Task: estimate the DFT (r2SCAN) result for GdMgGa (space group #189).
Answer: bulk modulus 62 GPa

Q: What does r²SCAN+rVV10 give for Cs2CN2 (space group #71)?
A: The mean electron mass is 0.60 m_e.